Computed values

Formula	Space group	System	Method	Remark	²⁹Si isotropic hyperfine coupling constant [MHz]	²⁹Si dipolar hyperfine coupling T (A∥ = a_iso + 2T) [MHz]
3C-SiC	F-43m	W on Si's site, 3C polytype, charge 0, spin 1, about Td symmetry, nucleus: Si with 4 C at 1.88 to 1.89 Å, 6.18 Å from the atom with the most spin, mean of 12 alike	r2SCAN on HSE06 geometries	the isotropic part lacks core polarization	-1.44	-0.10
silicon-I	-	Mg interstitial (Mg_i), charge +1, spin 1/2, about Td symmetry, nucleus: Si with 4 Si at 2.35 to 2.36 Å, 7.09 Å from the atom with the most spin, mean of 12 alike	HSE06	probably depends on the cell's size; sensitive to the k-mesh; the isotropic part lacks core polarization	-2.22	-0.25